Simulation summary

When the recoil ejection of HfF3 from the surface of fluorinated m-HfO2 (001) slab, 7.6 bridging F/nm², then 0.9/nm² O each exchanged for 2 F (kick along the outward normal to the group HfF3 as a whole with ligands that it shared with its neighbours, which has 4 Hf-O and 3 F-Hf bonds to the surface and whose Hf lies 2.30 Å below the highest atom, 1.06 nm² cell at 0 K, one trajectory after a recoil of 23.94 eV, the departing fragment being the kicked atoms with any ligands that hung on them, less any that have broken away) is calculated with r2SCAN molecular dynamics (remark: may be off, as the trajectory didn't conserve energy well), the E⊥ of the departing fragment at 109.7 fs is 7.65 eV, the E⊥ of the departing fragment at 132.56 fs is 5.74 eV, the E⊥ of the departing fragment at 155.92 fs is 4.78 eV, the E⊥ of the departing fragment at 183.44 fs is 3.26 eV, the E⊥ of the departing fragment at 214.03 fs is 3.23 eV and the E⊥ of the departing fragment at 246.94 fs is 3.24 eV.